Computed values

compound & space group & theory & result \\
\hline
monoclinic AgGeF$_{5}$ & C2/c & r²SCAN & rms displacement along one axis at 0 K (Ag) 0.049 Å; rms displacement along one axis at 0 K (Ge) 0.041 Å; rms displacement along one axis at 0 K (F) 0.068 Å \\
huntite-type GdAl$_{3}$(BO$_{3}$)$_{4}$ & - & r²SCAN & rms displacement along one axis at 0 K (Gd) 0.033 Å; rms displacement along one axis at 0 K (Al) 0.042 Å; rms displacement along one axis at 0 K (B) 0.049 Å; rms displacement along one axis at 0 K (O) 0.052 Å \\
CuMoO$_{4}$-III & - & r²SCAN & rms displacement along one axis at 0 K (Cu) 0.042 Å; rms displacement along one axis at 0 K (Mo) 0.033 Å; rms displacement along one axis at 0 K (O) 0.056 Å \\
orthorhombic Mo$_{2}$O$_{5}$ & Pmmn & r²SCAN+U+rVV10 & rms displacement along one axis at 0 K (Mo) 0.032 Å; rms displacement along one axis at 0 K (O) 0.059 Å \\
tetragonal CuAlSiSe$_{4}$ & I$\bar{4}$ & r²SCAN & rms displacement along one axis at 0 K (Cu) 0.053 Å; rms displacement along one axis at 0 K (Al) 0.052 Å; rms displacement along one axis at 0 K (Si) 0.049 Å; rms displacement along one axis at 0 K (Se) 0.043 Å \\
rhombohedral AgZnF$_{3}$ & R$\bar{3}$ & r²SCAN & rms displacement along one axis at 0 K (Ag) 0.051 Å; rms displacement along one axis at 0 K (Zn) 0.047 Å; rms displacement along one axis at 0 K (F) 0.070 Å \\
monoclinic NiS$_{6}$F$_{2}$ & C2/m & r²SCAN+rVV10 & rms displacement along one axis at 0 K (Ni) 0.049 Å; rms displacement along one axis at 0 K (S) 0.057 Å; rms displacement along one axis at 0 K (F) 0.079 Å \\
NbS$_{3}$-I & - & r²SCAN+rVV10 & rms displacement along one axis at 0 K (Nb) 0.033 Å; rms displacement along one axis at 0 K (S) 0.050 Å \\
monoclinic Ba$_{2}$MgSi$_{2}$O$_{7}$ & - & r²SCAN & rms displacement along one axis at 0 K (Ba) 0.037 Å; rms displacement along one axis at 0 K (Mg) 0.050 Å; rms displacement along one axis at 0 K (Si) 0.042 Å; rms displacement along one axis at 0 K (O) 0.060 Å \\
orthorhombic Zn$_{3}$CrN$_{4}$ & Pmn2$_{1}$ & r²SCAN & rms displacement along one axis at 0 K (Zn) 0.042 Å; rms displacement along one axis at 0 K (Cr) 0.034 Å; rms displacement along one axis at 0 K (N) 0.052 Å \\
hexagonal AgAuIn$_{2}$O$_{4}$ & P$\bar{6}$m2 & r²SCAN & rms displacement along one axis at 0 K (Ag) 0.046 Å; rms displacement along one axis at 0 K (Au) 0.035 Å; rms displacement along one axis at 0 K (In) 0.034 Å; rms displacement along one axis at 0 K (O) 0.053 Å \\
akimotoite (MgSiO$_{3}$) & - & r²SCAN & rms displacement along one axis at 0 K (Mg) 0.047 Å; rms displacement along one axis at 0 K (Si) 0.038 Å; rms displacement along one axis at 0 K (O) 0.048 Å \\
Ca2SnS4 & Pnma & r²SCAN+rVV10 & rms displacement along one axis at 0 K (Ca) 0.055 Å; rms displacement along one axis at 0 K (Sn) 0.040 Å; rms displacement along one axis at 0 K (S) 0.056 Å \\
cubic Tm$_{3}$PbC & Pm$\bar{3}$m & r²SCAN & rms displacement along one axis at 0 K (Tm) 0.033 Å; rms displacement along one axis at 0 K (Pb) 0.033 Å; rms displacement along one axis at 0 K (C) 0.056 Å \\
tetragonal Ba$_{4}$SnP$_{4}$ & P4$_{2}$/nmc & r²SCAN+rVV10 & rms displacement along one axis at 0 K (Ba) 0.043 Å; rms displacement along one axis at 0 K (Sn) 0.038 Å; rms displacement along one axis at 0 K (P) 0.059 Å \\
monoclinic Fe$_{3}$O$_{2}$(PO$_{4}$)$_{2}$ & P2$_{1}$/c & r²SCAN+U & rms displacement along one axis at 0 K (Fe) 0.040 Å; rms displacement along one axis at 0 K (P) 0.039 Å; rms displacement along one axis at 0 K (O) 0.059 Å \\